Calculated properties

| compound | system | theory | remark | infrared intensity (per cell, field normal to the surface) [km/mol] |
|---|---|---|---|---|
| bare Mo(110) | band of the scissor of NH2 bonded to two Mo (one mode per cell) at the reacting site after the step NH3 → NH2* + H* (NH3 dissociates at a bond to H), 1.1 nm² cell | rev-vdW-DF2 | not checked against measurements; the product may have lower forms | 34 |